Calculated properties

Task: estimate the r²SCAN result for BaNp3O12Tl2 (space group R-3m, rhombohedral).
Answer: nearest neighbours (Np–O) 1.84 Å, nearest neighbours (Tl–O) 2.73 Å and nearest neighbours (Ba–O) 2.92 Å

Task: estimate the r²SCAN result for CaCd2F9K3 (space group P-3m1, trigonal).
Answer: nearest neighbours (Cd–F) 2.19 Å, nearest neighbours (Ca–F) 2.20 Å and nearest neighbours (K–F) 2.99 Å

Task: estimate the r²SCAN result for Al3Ge4Sm2 (space group Cmce, orthorhombic).
Answer: nearest neighbours (Al–Ge) 2.51 Å and nearest neighbours (Sm–Ge) 3.07 Å

Task: estimate the r2SCAN+rVV10 result for AsBrSrZn (space group R-3m, rhombohedral).
Answer: nearest neighbours (Zn–As) 2.56 Å and nearest neighbours (Sr–Br) 3.00 Å